We ran HISS on an O vacancy in the near-interface region of a SiO2/Si3N4 heterostructure (site in the amorphous SiO2 film, 5.1 Å off interface 1, CN = 2 (Si)) (remark: one site in one model; includes a wider rearrangement of the stack; not converged with the cell's size; the same calculation in HSE06 missed its lab check) and found that its (+2/0) charge transition level above the a-Si3N4 VBM is 1.48 eV.